Crystal  Symmetry  Case  Method  E$_{g}$ (DMFT, paramagnetic) [eV]  Largest long-lived local moment along one axis in paramagnetic DMFT [Bohr magnetons]  Largest instantaneous local magnetic moment along one axis from DMFT [Bohr magnetons]
manganese iridium gallium germanide (Mn$_{2}$Ir$_{4}$GaGe)  R-3m, no. 166  double counting: fixed, bands: pbesol, kelvin: 600  PBEsol+DMFT at 600 K with a fixed double counting, paramagnetic  0.0  3.80  3.92